First-principles data

formula & space group & system & method & remark & surface energy [J/m²] \\
\hline
perovskite barium zirconium trisulfide & - & (001) surface plane, 10.4 Å thick & PBEsol & - & 0.61 \\
hexagonal Na3Bi & P63/mmc & (10-10) surface, 4.7 Å film & LDA & doubtful: it includes the strain energy of another functional's geometry & 0.47 \\
CoNiAs2 & Pnnm, No. 58 & (010) surface plane, 12.5 Å thick & r2SCAN & doubtful: it includes the strain energy of another functional's geometry & 1.02 \\
Ti2SiGe & C2/m & (100) surface, 4.4 Å film & PBE & - & 0.93 \\
Al3PAs2 & P3m1, No. 156 & (11-20) surface plane, 9.9 Å thick & r2SCAN+D3(BJ) & doubtful: it includes the strain energy of another functional's geometry & 1.06 \\
marcasite-type iron diselenide & - & (010) surface plane, 11.6 Å thick & SevenNet-l3i5 (machine-learned potential) & - & 0.88 \\
ordered K0.8Na0.2Cl & I4/m, No. 87 & (001) surface plane, 9.2 Å thick & MACE-MPA-0 (machine-learned potential) & - & 0.13 \\
MgZnO2 & Cmmm & (010) surface, 11.7 Å film & r2SCAN & - & 3.53 \\
B2NP & R3m, No. 160 & (11-20) surface plane, 7.2 Å thick & PBEsol & - & 0.72 \\
InGaMgO4 & R3m, No. 160 & (11-20) surface plane, 6.7 Å thick & r2SCAN & doubtful: it includes the strain energy of another functional's geometry & 1.34 \\
SnSeS & Imma & (110) surface, 5.3 Å film & PBEsol & - & 0.33 \\
YTiGe & P4/nmm, No. 129 & (100) surface plane, 8.0 Å thick & PBEsol & - & 1.72 \\
FeB4 & Pnnm & (010) surface, 7.9 Å film & PBEsol & doubtful & 3.97 \\
ordered Cd0.2Hg0.2Zn0.6S & R3m, No. 160 & (11-20) surface plane, 7.8 Å thick & PET-OMAD-S (machine-learned potential) & - & 0.33 \\
tantalum(V) oxide & Pmmn, No. 59 & (100) surface plane, 3.8 Å thick & PBE & doubtful: it includes the strain energy of another functional's geometry & 0.54 \\
delafossite CuInO2 & R-3m & (11-20) surface, 9.9 Å film & r2SCAN & - & 1.07 \\
Zn5S4Te & I-4m2 & (100) surface, 6.0 Å film & SevenNet-l3i5 (machine-learned potential) & - & 0.37 \\
MgInAlO4 & R3m & (11-20) surface, 4.9 Å film & MACE-MPA-0 (machine-learned potential) & - & 1.15 \\
Ba2CuO3 & Immm, No. 71 & (010) surface plane, 8.2 Å thick & PBE & doubtful: it includes the strain energy of another functional's geometry & 0.55 \\
gallia & R-3, No. 148 & (11-20) surface plane, 10.2 Å thick & r2SCAN+D4 & doubtful: the cell isn't fully relaxed & 1.55 \\
TaNbC2 & P-6m2 & (11-20) surface, 9.2 Å film & PET-OMAD-S (machine-learned potential) & - & 2.30 \\
NbWMo & Fmm2 & (010) surface, 9.0 Å film & r2SCAN & - & 2.92 \\
LuBa2Cu3O6 & P4/mmm, No. 123 & (101) surface plane, 10.9 Å thick & r2SCAN+D4 & doubtful: it includes the strain energy of another functional's geometry & 1.17 \\
Ag3Pd & Pm-3m, No. 221 & (111) surface plane, 9.4 Å thick & EAM (force field) & - & 1.03 \\
inverse Heusler Mn2RuSi & - & (110) surface plane, 4.1 Å thick & PBEsol & doubtful: it includes the strain energy of another functional's geometry & 2.82 \\
wurtzite boron monophosphide & - & (10-10) surface plane, 16.6 Å thick & LDA & doubtful: it includes the strain energy of another functional's geometry & 1.75 \\
HfCoSi & F-43m, No. 216 & (110) surface plane, 8.2 Å thick & r2SCAN+rVV10 & doubtful: it includes the strain energy of another functional's geometry & 2.13 \\
scandium(III) oxide & R-3c, No. 167 & (0001) surface plane, 7.2 Å thick & PBEsol & doubtful: it includes the strain energy of another functional's geometry & 1.22 \\
L10 titanium monoaluminide & - & (101) surface plane, 6.9 Å thick & MEAM (force field) & - & 1.53 \\
Cd3SSe2 & I-4m2, No. 119 & (100) surface plane, 8.6 Å thick & r2SCAN & - & 0.38 \\
MgZn2O3 & Immm, No. 71 & (001) surface plane, 4.5 Å thick & PBEsol & - & 1.89 \\
TaW & Cmme, No. 67 & (010) surface plane, 4.6 Å thick & PET-OMat-S (machine-learned potential) & - & 2.68 \\